Simulation summary

ZnSiN₂ (space group P2₁/c), (001) in-plane biaxial strain of -1% by LDA → strain energy per atom 2.350 meV/atom, average in-plane stress (tensile positive) -3.616 GPa
ordered GeS₀.₅Te₀.₅ (space group Pm), under +3% shear between [001] and [010] by LDA → strain energy per atom 0.811 meV/atom, σ_shear 0.363 GPa
InGaN2 (space group P-4m2), +1% biaxial strain in the (001) plane by r2SCAN+D4 → strain energy per atom 1.586 meV/atom, average in-plane stress (tensile positive) 1.893 GPa
Fe₈Co₇Ni (space group P4/mmm), (001) in-plane biaxial strain of +0.5% by EAM (force field) → strain energy per atom 0.224 meV/atom, average in-plane stress (tensile positive) 0.623 GPa